crystal; symmetry; system; functional; surface energy [J/m2]
InGaTe5 (100); I-4; -; r²SCAN; 0.19
rubidium dimolybdate (10-10); P-3m1; -; r²SCAN; 0.11
TiTaReOs (11-20); R-3m; -; r²SCAN; 3.30
OsBeGe (001); P4/nmm; -; r²SCAN; 1.44
PbGa4S4 (111); Pa-3; -; r²SCAN; 0.54
Ni15Zn4As (103); P4/mmm; -; r²SCAN; 2.22
Y4ZrRu2N; C2/c; (311) surface; r²SCAN; 1.40
Ti2SiTe2; R-3m; (0001) surface; r2SCAN+rVV10; 0.23
Sc3TaS7 (01-12); R-3; -; r²SCAN; 0.49
LiNi2P2; I4/mmm; (001) surface, no spin; r²SCAN; 1.02
Ca2La3GeAs2N (111); Cmcm; -; r²SCAN; 0.92
Nb12RhGe3 (210); Fm-3; -; r²SCAN; 2.27
Sn6SiO8 (111); F-43m; -; r²SCAN; 0.49
Sc6O5N (11-1); C2/m; -; r²SCAN; 1.38
InTaO3 (111); Fd-3m; -; r²SCAN; 1.03
Ca2(O2)F2; C2/m; (201) surface; r2SCAN+rVV10; 0.77